{"formula": "Ca2AuP", "sg": "R3m", "xc": "PET-OMat-S (machine-learned potential)", "formation energy per atom [eV atom⁻¹]": -0.9}
{"formula": "Rb2TcF6", "sg": "P-3m1, trigonal", "xc": "r²SCAN-L", "remark": "doubtful: it includes the strain energy of another functional's geometry", "formation energy per atom [eV atom⁻¹]": -2.6}